[r2SCAN+rVV10] a-Al2O3 (OH coverage 7.2 nm⁻²) after Ru(dmbd)(CO)3(g) → Ru(dmbd)(CO)2(ads) + CO(g), reaction Ru(dmbd)(CO)2* + H2 → Ru(dmbd)(CO)2(H2) (which leaves the surface), slab cell with a surface area of 1.11 nm² (remark: one patch of a glass that a learned potential made; the slab has a lower form): Ru–H separation at the saddle point for the bond that forms = 2.52 Å, dTS(Ru–O) of the bond cleaved in the reaction = 2.99 Å, lower bound for the imaginary normal-mode frequency of the first-order saddle point = 216 cm-1, ZPE correction to ETS (reference: separated reactants) = 0.06 eV